DFT results

Task: estimate the vdW-DF result for thallium gallium telluride in #187 (remark: doubtful: it includes the strain energy of another functional's geometry).
Answer: E_f -0.2 eV atom⁻¹

Q: What does MS2 give for a sheet of Ga2SeS (remark: doubtful)?
A: The EA is 3.5 eV.

Q: What does PET-MAD-S 1.6 (machine-learned potential) give for C5 Ta2 Ti2 V1 in #166 (remark: without LO-TO splitting)?
A: The top zone-centre optical mode is 690 1/cm.

Q: What does LDA give for Hf1 Nb1 O6 Sr2 in #123?
A: The density of states within about 0.2 eV of the Fermi energy is 0.237 states/eV per atom.

Task: estimate the MACE-MPA-0+D3(BJ) (machine-learned potential) result for As4 Ga5 Sb1 in #160.
Answer: atomic volume 24 Å^3/atom

Task: estimate the PBE result for spinel magnesium gallate (+2% biaxial strain in the (001) plane, other dimensions held).
Answer: strain energy 8.583 meV/atom and average of the two in-plane principal stresses (tension taken as positive) 6.434 GPa

Q: What does PBE give for Co1 Ni2 Si3 Zr3 in #156?
A: The unit-cell parameter a is 3.964 Å, the unit cell dimension c is 11.10 Å, the volumetric mass density is 5.873 g cm⁻³, the average distance from each atom to its closest neighbor is 2.476 Å, the shortest bond length from Si to its first coordination sphere is 2.419 Å and the maximum first-shell bond length around silicon is 2.911 Å.

Task: estimate the MACE-MPA-0 (machine-learned potential) result for Mn2 Ni1 in #129.
Answer: bulk modulus 141 GPa

Task: estimate the WC result for Cu3 Ir1 in #25.
Answer: density of states within about 0.2 eV of the Fermi energy 0.676 states/eV per atom and average Fermi velocity 3.928 10⁵ m/s

Task: estimate the PBE result for Na3Sb in Pmm2 (on the lattice of Ag3Sb).
Answer: density of states within about 0.2 eV of the Fermi energy 0.271 states/eV per atom and average Fermi velocity 7.462 10⁵ m/s

Q: What does PBEsol0 give for Pb3 S1 Se3 Zn1 in #160?
A: The calculated band gap Eg is 2.1 eV.

Q: What does LDA give for Hf1 O4 Sn1 in #166 (at 10 GPa)?
A: The calculated lowest direct band-gap energy E_dir is 2.732 eV.

Q: What does PET-OMat-S+D3(BJ) (machine-learned potential) give for Ga2 Se1 Te1 in #187?
A: The atomic volume is 27 Å^3/atom.

Q: What does PBEsol give for Mg4 N4 V1 in #215 (+2.4% biaxial strain in the (110) plane)?
A: The magnetization M is 0.1 μ_B/atom.

Task: estimate the PBEsol result for Ag1 Lu1 S2 in #141 (remark: without LO-TO splitting).
Answer: top zone-centre optical mode 297 1/cm

Task: estimate the PET-OMat-S (machine-learned potential) result for AuVCGe in R3m.
Answer: E_f 0.9 eV atom⁻¹